First-principles data

compound & symmetry & case & method & work function [eV] \\
\hline
Y3NiZn2Al3 & P-62m & (10-10) surface, slab thickness = 18.0 Å & vdW-DF3-opt2 & 3.30 \\